CAM-B3LYP predicts that As_{Bi} in RbNa2Bi (space group Pmmn) (12.5% As doping) has a calculated widest gap near the Fermi level of 2.362 eV and a calculated gap between filled and empty levels of 2.362 eV.
r²SCANh gives As substituting for N in Ca2NiN2 (space group I4/mmm) (1 in 12) a calculated widest gap near the Fermi level of 1.454 eV, a calculated gap between filled and empty levels of 1.454 eV, a net spin moment of the cell of 0.000 μB and a largest spin moment on one atom of 1.251 μB.